First-principles data

Crystal & System & Theory & Remark & Log10 of the prefactor of the reaction from the adsorbed state in s⁻¹ (250 °C) & Log10 of the rate constant of the reaction from the adsorbed state in s⁻¹ (250 °C) \\
\hline
amorphous Si3N4 with 4.3 NH2 and 4.3 NH per nm² & reaction N-H* + MoCp2H2 → N-MoH(C5H5)2* + H2 (MoCp2H2 = bis(cyclopentadienyl)dihydridomolybdenum) at a full inhibitor layer of acetylacetone (enol) (bound by Hacac + NH2* → C5H7O2* + NH3; 3.4 per nm²), less one molecule per cell,, 1.16 nm² cell, gas at 10 Pa & transition-state theory on r2SCAN+rVV10 & not checked against measurements; a spectator ligand has slipped on or left its metal; an unconfirmed saddle; its edge-sharing tetrahedra may be unusually reactive; one patch of a glass that a learned potential made; the slab has a lower form; with estimated vibrations & 11.5 & -20.0 \\